{"formula": "an extra La atom in amorphous Al2O3", "case": "charge +3, mean over cells", "xc": "r²SCAN+rVV10 on r²SCAN geometries", "remark": "not checked against measurements; a learned potential made the glass; a lower path may be missing", "activation barrier for moving 10 Å from the ground-state site [eV]": 5.25}
{"formula": "an extra Fe atom in amorphous SiO2", "case": "charge +1, mean over cells", "xc": "HSE06 on r²SCAN geometries", "remark": "the same calculation in r2SCAN missed its lab check; a learned potential made the glass", "activation barrier for moving 10 Å from the ground-state site [eV]": 0.59}
{"formula": "interstitial Ca in a-SiOₓ with stoichiometry parameter x = 1.5", "case": "charge +1, mean over cells", "xc": "PBEsol on r²SCAN geometries", "remark": "not checked against measurements; the glass is a bond-switching model; charge or spin leaves the guest in some cells", "activation barrier for moving 10 Å from the ground-state site [eV]": 0.79}
{"formula": "an extra Pb atom in porous organosilicate glass (SiCOH) with two methyl groups to three Si", "case": "charge +1, mean over cells", "xc": "HSE06 on r²SCAN geometries", "remark": "not checked against measurements; the glass is a bond-switching model; a saddle is unconfirmed", "activation barrier for moving 10 Å from the ground-state site [eV]": 0.76}
{"formula": "Cu interstitial in a-Zn₂SiO₄", "case": "charge +1, mean over cells", "xc": "PBEsol on r²SCAN geometries", "remark": "not checked against measurements; a learned potential made the glass", "activation barrier for moving 10 Å from the ground-state site [eV]": 1.44}
{"formula": "an extra K atom in organosilicate glass (SiCOH) with two methyl groups to three Si", "case": "charge +1, mean over cells", "xc": "r²SCAN", "remark": "not checked against measurements; the glass is a bond-switching model", "activation barrier for moving 10 Å from the ground-state site [eV]": 0.85}
{"formula": "an extra Na atom in amorphous LaAlO3", "case": "charge +1, mean over cells", "xc": "DD-PBE0 on r²SCAN geometries", "remark": "not checked against measurements; a learned potential made the glass", "activation barrier for moving 10 Å from the ground-state site [eV]": 1.90}
{"formula": "an extra Ru atom in amorphous HfAl2O5", "case": "charge 0, mean over cells", "xc": "r²SCAN+rVV10 on r²SCAN geometries", "remark": "not checked against measurements; a learned potential made the glass; an electronic state is unsure; a lower path may be missing; a saddle is unconfirmed", "activation barrier for moving 10 Å from the ground-state site [eV]": 3.21}
{"formula": "an extra In atom in amorphous Al2O3", "case": "charge +1, mean over cells", "xc": "HSE06 on r²SCAN geometries", "remark": "not checked against measurements; a learned potential made the glass; a lower path may be missing", "activation barrier for moving 10 Å from the ground-state site [eV]": 4.11}
{"formula": "Co interstitial in a-InGaZnO₄", "case": "charge +2, mean over cells", "xc": "r²SCAN", "remark": "not checked against measurements; a learned potential made the glass; an electronic state is unsure", "activation barrier for moving 10 Å from the ground-state site [eV]": 2.22}
{"formula": "extra Rb atom in organosilicate glass (SiCOH) with CH₂ as a quarter of its bridges", "case": "charge +1, mean over cells", "xc": "PBEsol on r²SCAN geometries", "remark": "not checked against measurements; the glass is a bond-switching model", "activation barrier for moving 10 Å from the ground-state site [eV]": 1.20}
{"formula": "Na interstitial in a-SiO₂", "case": "charge +1, mean over cells", "xc": "r²SCAN", "remark": "this method missed its lab check; a learned potential made the glass", "activation barrier for moving 10 Å from the ground-state site [eV]": 0.45}
{"formula": "an extra Mn atom in amorphous SiO2", "case": "charge +1, mean over cells", "xc": "r²SCAN", "remark": "this method missed its lab check; a learned potential made the glass", "activation barrier for moving 10 Å from the ground-state site [eV]": 0.65}
{"formula": "Mg dissolved interstitially in a-SiCN:H with 39% H", "case": "charge 0, mean over cells", "xc": "HSE06 on r²SCAN geometries", "remark": "not checked against measurements; the glass is a bond-switching model; a lower path may be missing", "activation barrier for moving 10 Å from the ground-state site [eV]": 2.77}
{"formula": "single Mg interstitial in amorphous SiO₂ containing one OH group for every six Si atoms", "case": "charge +2, mean over cells", "xc": "r²SCAN+rVV10 on r²SCAN geometries", "remark": "not checked against measurements; the glass is a bond-switching model; a lower path may be missing", "activation barrier for moving 10 Å from the ground-state site [eV]": 1.85}
{"formula": "an extra Mo atom in amorphous GeO2", "case": "charge 0, mean over cells", "xc": "PBEsol on r²SCAN geometries", "remark": "not checked against measurements; a learned potential made the glass; an electronic state is unsure; a saddle is unconfirmed; a lower path may be missing; charge or spin leaves the guest in some cells", "activation barrier for moving 10 Å from the ground-state site [eV]": 6.37}
{"formula": "Mg interstitial in a-Ta₂O₅", "case": "charge +2, mean over cells", "xc": "DD-PBE0 on r²SCAN geometries", "remark": "not checked against measurements; a learned potential made the glass", "activation barrier for moving 10 Å from the ground-state site [eV]": 1.74}
{"formula": "extra Na atom in organosilicate glass (SiCOH) with CH₂ as a quarter of its bridges", "case": "charge 0, mean over cells", "xc": "r²SCAN", "remark": "not checked against measurements; the glass is a bond-switching model; charge or spin leaves the guest in some cells", "activation barrier for moving 10 Å from the ground-state site [eV]": 0.62}
{"formula": "extra magnesium atom in a low-density model of amorphous SiO₂", "case": "charge +2, mean over cells", "xc": "r²SCAN", "remark": "not checked against measurements; the glass is a bond-switching model", "activation barrier for moving 10 Å from the ground-state site [eV]": 1.21}
{"formula": "Li interstitial in a-ZrSiO₄", "case": "charge +1, mean over cells", "xc": "r²SCAN+rVV10 on r²SCAN geometries", "remark": "not checked against measurements; a learned potential made the glass", "activation barrier for moving 10 Å from the ground-state site [eV]": 1.05}
{"formula": "extra K atom in borophosphosilicate glass at a 3:2:14 ratio of B to P to Si", "case": "charge +1, mean over cells", "xc": "r²SCAN", "remark": "not checked against measurements; the glass is a bond-switching model", "activation barrier for moving 10 Å from the ground-state site [eV]": 1.99}
{"formula": "Al interstitial in a-Zr₂Al₂O₇", "case": "charge +3, mean over cells", "xc": "HSE06 on r²SCAN geometries", "remark": "not checked against measurements; a learned potential made the glass", "activation barrier for moving 10 Å from the ground-state site [eV]": 3.48}
{"formula": "Li interstitial in a-La₂O₃", "case": "charge +1, mean over cells", "xc": "DD-PBE0 on r²SCAN geometries", "remark": "not checked against measurements; a learned potential made the glass", "activation barrier for moving 10 Å from the ground-state site [eV]": 1.80}
{"formula": "an extra Al atom in amorphous Al2SiO5", "case": "charge +3, mean over cells", "xc": "DD-PBE0 on r²SCAN geometries", "remark": "not checked against measurements; a learned potential made the glass; a lower path may be missing", "activation barrier for moving 10 Å from the ground-state site [eV]": 3.32}
{"formula": "Mo interstitial in a-Nb₂O₅", "case": "charge 0, mean over cells", "xc": "HSE06 on r²SCAN geometries", "remark": "not checked against measurements; a learned potential made the glass; an electronic state is unsure", "activation barrier for moving 10 Å from the ground-state site [eV]": 2.74}
{"formula": "interstitial Li solute atom in amorphous Si:H with c_H = 10 at.%", "case": "charge +1, mean over cells", "xc": "r²SCAN+rVV10 on r²SCAN geometries", "remark": "not checked against measurements; a learned potential made the glass; a saddle is unconfirmed", "activation barrier for moving 10 Å from the ground-state site [eV]": 0.84}
{"formula": "Mo atom inserted into amorphous SiBCN containing 8% H", "case": "charge +1, mean over cells", "xc": "HSE06 on r²SCAN geometries", "remark": "not checked against measurements; the glass is a bond-switching model; an electronic state is unsure; the guest binds to a flaw of the glass in some cells; may be too low, as a lower state was found; a lower path may be missing", "activation barrier for moving 10 Å from the ground-state site [eV]": 3.89}
{"formula": "an extra Al atom in densified amorphous SiO2", "case": "charge +1, mean over cells", "xc": "PBEsol on r²SCAN geometries", "remark": "not checked against measurements; the glass is a bond-switching model", "activation barrier for moving 10 Å from the ground-state site [eV]": 2.21}
{"formula": "an extra Li atom in amorphous Al2SiO5", "case": "charge +1, mean over cells", "xc": "r²SCAN", "remark": "not checked against measurements; a learned potential made the glass", "activation barrier for moving 10 Å from the ground-state site [eV]": 1.45}
{"formula": "an extra La atom in amorphous LaAlO3", "case": "charge +3, mean over cells", "xc": "PBEsol on r²SCAN geometries", "remark": "not checked against measurements; a learned potential made the glass", "activation barrier for moving 10 Å from the ground-state site [eV]": 3.72}
{"formula": "Zn interstitial in a-TiO₂", "case": "charge +2, mean over cells", "xc": "r²SCAN", "remark": "not checked against measurements; a learned potential made the glass", "activation barrier for moving 10 Å from the ground-state site [eV]": 2.01}
{"formula": "extra Li atom in FSG dielectric (SiOF) (7% F)", "case": "charge +1, mean over cells", "xc": "r²SCAN+rVV10 on r²SCAN geometries", "remark": "not checked against measurements; the glass is a bond-switching model", "activation barrier for moving 10 Å from the ground-state site [eV]": 0.67}